Simulation summary

r²SCAN gives the lithium metatantalate(010) surface [Pnma] a surface energy of 0.7 J/m2.
r²SCAN predicts that the W₂Mo₂C₃O₂(01-15) surface [R-3m] has a surface energy of 3.2 J/m2.
r²SCAN predicts that the Li₄La₂BeSiO₈(111) surface [P-42m] (remark: perhaps lowered by a distortion) has a surface energy of 0.9 J/m2.
r²SCAN+U+rVV10 predicts that the T′-praseodymium cuprate(103) surface has a surface energy of 1.2 J/m2.
r²SCAN predicts that the CaLa₇Ta₇SeO₃₂(100) surface [P1] has a surface energy of 0.8 J/m2.
r²SCAN gives the Tl₂ZnO₂(211) surface [Ibam] (remark: perhaps lowered by a distortion) a surface energy of 0.2 J/m2.
r²SCAN+rVV10 gives the (21-30) surface of H2SiCO [P-62m] a surface energy of 0.1 J/m2.
r²SCAN predicts that the ZrV₂₆(310) surface [Im-3m] has a surface energy of 2.5 J/m2.
r²SCAN gives the (211) surface of TiWFe4Al2 [I41/amd] (no spin) a surface energy of 3.6 J/m2.
r²SCAN predicts that the BiIn₂O₃F₃(131) surface [P2₁/c] has a surface energy of 0.6 J/m2.
r²SCAN gives the Cs₂As₃(111) surface [Fddd] a surface energy of 0.2 J/m2.
r²SCAN gives the Y₅Pd₃(0001) surface [P6₃/mcm] a surface energy of 1.0 J/m2.